First-principles data

Task: estimate the r²SCAN result for cleavage through a sheet of Ag on Cu sites in the (111) plane of Cu [Fm-3m] (18.09 Ag per nm² or 1 per primitive cell of the plane, neutral cell, cut between atomic planes 2.06 Å apart, with Ag in the crystal before cleaving).
Answer: Bader charge of Ag -0.03 e, shortest Ag-Ag distance 2.527 Å and expansion normal to the sheet 0.61 Å

Task: estimate the r²SCAN result for Ag migration by the interstitial mechanism in MoP [P-6m2].
Answer: Bader charge of Ag (at the transition state) -0.23 e, magnetic moment of Ag (at the transition state) 0 μB, relaxation volume (at the transition state) 20.7 Å³, shortest Ag-P distance (at the transition state) 2.28 Å and shortest Ag-Mo distance (at the transition state) 2.48 Å

Task: estimate the r²SCAN result for an extra Ag atom in amorphous SiOCN with 11% H (charge -1, mean over cells' lowest sites) (remark: the glass is a bond-switching model).
Answer: Bader charge of Ag 0.13 e and net spin moment 0.0 μB